We ran optPBE-vdW on orthorhombic KCO$_2$H in Cmcm, #63 ((100) biaxial strain, ε = -1%) and found that its m$_e$* is 2.51 m_e. When anti-B-sesquioxide-type Mg3N2 in C2/m is calculated with SOGGA11, the m$_e$* is 0.21 m_e. We ran SCAN on orthorhombic F$_8$TaTl in Amm2, #38 and found that its m$_e$* is 0.48 m_e. We ran HSE06+D3(BJ) on triclinic C$_7$H$_8$O$_2$Te in P$\bar{1}$, #2 and found that its m$_e$* is 2.15 m_e.